Computed values

- gas-phase dissociative ionization e⁻ + BH(NHMe)2 → B(NHMe)2 + H⁺ + 2 e⁻: CCSD(T)//ωB97X-D3(BJ) (remark: not checked against measurements) thermodynamic threshold (T = 0 K) 18.19 eV
- monoclinic Hf0.5Zr0.5O2, space group P21/c, stress-free, Hf16Zr16O64 SQS supercell, one configuration: DFT-LDA pseudocubic lattice parameter, shortest axis 5.067 angstrom, intermediate axis length of the pseudocubic unit cell 5.161 angstrom, longest pseudocubic lattice constant 5.228 angstrom